Calculated properties

| crystal | system | functional | remark | net growth per cycle of cobalt at a deposition temperature of 100 °C [atoms/nm²] | net growth per cycle of silicon at a deposition temperature of 100 °C [atoms/nm²] |
|---|---|---|---|---|---|
| thermal ALD of CoSi₂ on Co/Si-terminated CoSi₂(110) using CoCl₂(tmeda) followed by Si₃H₈ | doses: 10 Pa for 2 s then 100 Pa for 10 s, with 5 s purges, tmeda: tetramethylethylenediamine | a mean-field microkinetic model on optB88-vdW//rev-vdW-DF2 (worse than guessing on published processes) | this model missed its lab check; growth from the precursor alone may be false; the model has no sink for the precursor's carbon, so any that stays limits growth; some by-products' volatility is assumed; saturation is unsure, as dense layers rebuild the surface; self-limited growth, with solid C favoured; not yet steady | 0.30 | 0.60 |